Crystal & System & Method & Remark & Shortest Si–N bond length [Å] & Distance from Si to its farthest bonded N neighbor [Å] & Si–Cl(ads) bond length [Å] \\
\hline
bare (10$\bar{1}$0)-oriented β-Si$_{3}$N$_{4}$ surface & surface Si atom (bonded to 3 N, and to Cl of the adsorbate; 0.3 Å above the adsorbate-free surface's top heavy atom) beside intact adsorbed SiMe3Cl, coverage 0.76 per nm² & r2SCAN+rVV10 & at best metastable, as a reacted form is lower & 1.66 & 1.68 & 2.25 \\